We ran r2SCAN+rVV10 on a short-circuited TiN(111)/Al0.67Sc0.33N(0001)/TiN(111) capacitor with a wurtzite film and Ti-terminated electrodes (8 cation planes thick, ordered alloy with zigzag chains of the rarer cation, rock-salt TiN strained to fit the film, abrupt single-domain model, polarized from bottom to top, with one added N atom in the top electrode, one per 55 Å², neutral cell, planes counted from the interface that the polarization points away from) (remark: not checked against measurements; the electrode is strained by up to 5.6%) and found that its mean cation Bader charge in cation plane 1 is 2.15 e, its mean cation Bader charge in cation plane 2 is 2.23 e, its mean cation Bader charge in cation plane 3 is 2.23 e, its mean cation Bader charge in cation plane 4 is 2.23 e, its mean cation Bader charge in cation plane 5 is 2.23 e and its mean cation Bader charge in cation plane 6 is 2.23 e.
When an MFM capacitor at 0 V (ferroelectric: Pca21 Hf0.5Zr0.5O2 (111), both electrodes: Ir (111)) (6 cation planes thick, ordered alloy, fcc Ir strained to fit the film, abrupt single-domain model, polarization counted from cubic fluorite, polarized from bottom to top, with one O vacancy just under cation plane 2 from the bottom (by its place in the cubic fluorite), on a site that is threefold in the bulk, one per 45 Å², neutral cell, planes counted from the interface that the polarization points away from) is calculated with r2SCAN+rVV10 (remark: not checked against measurements; the defect may be spread over several sites), the mean cation Bader charge in cation plane 1 is 2.54 e, the mean cation Bader charge in cation plane 2 is 2.65 e, the mean cation Bader charge in cation plane 3 is 2.67 e, the mean cation Bader charge in cation plane 4 is 2.67 e, the mean cation Bader charge in cation plane 5 is 2.67 e and the mean cation Bader charge in cation plane 6 is 2.55 e.
When a ferroelectric Pca2_1 Hf0.5Zr0.5O2(001) film sandwiched between W(110) electrodes under short-circuit conditions (8 cation planes thick, ordered alloy, bcc W strained to fit the film, abrupt single-domain model, polarization counted from cubic fluorite, polarized from bottom to top, with one added O atom in the top electrode, one per 79 Å², neutral cell, planes counted from the interface that the polarization points away from) is calculated with r2SCAN+rVV10 (remark: not checked against measurements), the mean cation Bader charge in cation plane 1 is 2.45 e, the mean cation Bader charge in cation plane 2 is 2.67 e, the mean cation Bader charge in cation plane 3 is 2.67 e, the mean cation Bader charge in cation plane 4 is 2.67 e, the mean cation Bader charge in cation plane 5 is 2.67 e and the mean cation Bader charge in cation plane 6 is 2.67 e.
We ran r2SCAN+rVV10 on a ferroelectric Pca2_1 ZrO2(111) film sandwiched between Ru(0001) electrodes under short-circuit conditions (6 cation planes thick, hcp Ru strained to fit the film, abrupt single-domain model, polarization counted from cubic fluorite, with 1/2 O added for each outermost cation at its top interface, polarized away from the top interface, planes counted from the interface that the polarization points away from) (remark: not checked against measurements) and found that its mean cation Bader charge in cation plane 1 is 2.65 e, its mean cation Bader charge in cation plane 2 is 2.69 e, its mean cation Bader charge in cation plane 3 is 2.68 e, its mean cation Bader charge in cation plane 4 is 2.68 e, its mean cation Bader charge in cation plane 5 is 2.68 e and its mean cation Bader charge in cation plane 6 is 2.53 e.
We ran r2SCAN+rVV10 on tetragonal (P4mm) KNbO3(001) sandwiched between short-circuited Ir(001) electrodes (16 cation planes, NbO2/KO terminated (bottom/top), fcc Ir electrodes strained to the film, abrupt monodomain model, P pointing toward the top interface, planes counted from the interface P points away from) (remark: not checked against measurements) and found that its mean cation Bader charge in cation plane 1 is 2.56 e, its mean cation Bader charge in cation plane 2 is 0.83 e, its mean cation Bader charge in cation plane 3 is 2.84 e, its mean cation Bader charge in cation plane 4 is 0.83 e, its mean cation Bader charge in cation plane 5 is 2.85 e and its mean cation Bader charge in cation plane 6 is 0.83 e.
We ran r2SCAN+rVV10 on a ferroelectric Pca2_1 HfO2(001) film sandwiched between W(110) electrodes under short-circuit conditions (8 cation planes thick, bcc W strained to fit the film, abrupt single-domain model, polarization counted from cubic fluorite, with 1/2 N added for each outermost cation at its top interface, polarized toward the top interface, planes counted from the interface that the polarization points away from) (remark: not checked against measurements) and found that its mean cation Bader charge in cation plane 1 is 2.44 e, its mean cation Bader charge in cation plane 2 is 2.65 e, its mean cation Bader charge in cation plane 3 is 2.65 e, its mean cation Bader charge in cation plane 4 is 2.66 e, its mean cation Bader charge in cation plane 5 is 2.66 e and its mean cation Bader charge in cation plane 6 is 2.66 e.
When an orthorhombic (Pca2_1) Hf0.5Zr0.5O2(001) ferroelectric capacitor with N-terminated TiN(111) electrodes at zero bias (4 cation planes thick, ordered alloy, rock-salt TiN strained to fit the film, abrupt single-domain model, polarization counted from cubic fluorite, polarity named as it started, planes counted from the interface that the polarization points away from) is calculated with r2SCAN+rVV10 (remark: not checked against measurements; the film didn't stay uniform, so its phase and any polarization are only the starting ones; an electrode reconstructed), the mean cation Bader charge in cation plane 1 is 2.63 e, the mean cation Bader charge in cation plane 2 is 2.67 e, the mean cation Bader charge in cation plane 3 is 2.67 e and the mean cation Bader charge in cation plane 4 is 2.59 e.
We ran r2SCAN+rVV10 on a metal-ferroelectric-metal stack of (001)-oriented Pca2_1 Hf0.5Zr0.5O2 and Si-terminated CoSi2(001) at zero bias (8 cation planes thick, ordered alloy, fluorite-type CoSi2 strained to fit the film, abrupt single-domain model, polarization counted from cubic fluorite, with 1/2 O added for each outermost cation at its top interface, polarized away from the top interface, planes counted from the interface that the polarization points away from) (remark: not checked against measurements; the electrode is strained by up to 5.1%) and found that its mean cation Bader charge in cation plane 1 is 2.65 e, its mean cation Bader charge in cation plane 2 is 2.67 e, its mean cation Bader charge in cation plane 3 is 2.67 e, its mean cation Bader charge in cation plane 4 is 2.67 e, its mean cation Bader charge in cation plane 5 is 2.67 e and its mean cation Bader charge in cation plane 6 is 2.67 e.
We ran r2SCAN+rVV10 on a shorted capacitor of polar (Pca21) Hf0.5Zr0.5O2 (001) between CoAl(110) electrodes (8 cation planes thick, ordered alloy, CsCl-type CoAl strained to fit the film, abrupt single-domain model, polarization counted from cubic fluorite, polarized from bottom to top, with one O vacancy in the outermost layer at the bottom interface, one per 79 Å², neutral cell, planes counted from the interface that the polarization points away from) (remark: not checked against measurements; the electrode is strained by up to 6.9%) and found that its mean cation Bader charge in cation plane 1 is 2.48 e, its mean cation Bader charge in cation plane 2 is 2.67 e, its mean cation Bader charge in cation plane 3 is 2.67 e, its mean cation Bader charge in cation plane 4 is 2.67 e, its mean cation Bader charge in cation plane 5 is 2.67 e and its mean cation Bader charge in cation plane 6 is 2.67 e.
We ran r2SCAN+rVV10 on a wurtzite-type ZnO(0001) layer contacted on both sides by grounded WSi2(110) electrodes (8 cation planes thick, tetragonal WSi2 strained to fit the film, abrupt single-domain model, planes counted from the interface that the polarization points away from) (remark: not checked against measurements; the electrode is strained by up to 5.8%) and found that its mean cation Bader charge in cation plane 1 is 1.24 e, its mean cation Bader charge in cation plane 2 is 1.26 e, its mean cation Bader charge in cation plane 3 is 1.26 e, its mean cation Bader charge in cation plane 4 is 1.27 e, its mean cation Bader charge in cation plane 5 is 1.27 e and its mean cation Bader charge in cation plane 6 is 1.27 e.
We ran r2SCAN+rVV10 on a shorted capacitor of tetragonal (P4mm) PbTiO3 (001) between Ru(0001) electrodes (11 cation planes thick, ending in TiO2, hcp Ru strained to fit the film, abrupt single-domain model, planes counted from the interface that the polarization points away from) (remark: not checked against measurements) and found that its mean cation Bader charge in cation plane 1 is 2.17 e, its mean cation Bader charge in cation plane 2 is 1.41 e, its mean cation Bader charge in cation plane 3 is 2.28 e, its mean cation Bader charge in cation plane 4 is 1.43 e, its mean cation Bader charge in cation plane 5 is 2.28 e and its mean cation Bader charge in cation plane 6 is 1.43 e.
We ran r2SCAN+rVV10 on a short-circuited TiN(111)/Al0.86B0.14N(0001)/TiN(111) capacitor with a wurtzite film and Ti-terminated electrodes (8 cation planes, ordered alloy, rarer cation in zigzag chains, TiN (rock salt) strained to fit, one domain, plane index increasing along P from the interface it points away from) (remark: not checked against measurements; an interface reacted) and found that its mean cation Bader charge in cation plane 1 is 2.34 e, its mean cation Bader charge in cation plane 2 is 2.36 e, its mean cation Bader charge in cation plane 3 is 2.36 e, its mean cation Bader charge in cation plane 4 is 2.36 e, its mean cation Bader charge in cation plane 5 is 2.36 e and its mean cation Bader charge in cation plane 6 is 2.36 e.
We ran r2SCAN+rVV10 on a ferroelectric Pca2_1 Hf0.5Zr0.5O2(111) film sandwiched between Re(0001) electrodes under short-circuit conditions (6 cation planes thick, ordered alloy, hcp Re strained to fit the film, abrupt single-domain model, polarization counted from cubic fluorite, planes counted from the interface that the polarization points away from) (remark: not checked against measurements) and found that its mean cation Bader charge in cation plane 1 is 2.57 e, its mean cation Bader charge in cation plane 2 is 2.67 e, its mean cation Bader charge in cation plane 3 is 2.67 e, its mean cation Bader charge in cation plane 4 is 2.67 e, its mean cation Bader charge in cation plane 5 is 2.67 e and its mean cation Bader charge in cation plane 6 is 2.52 e.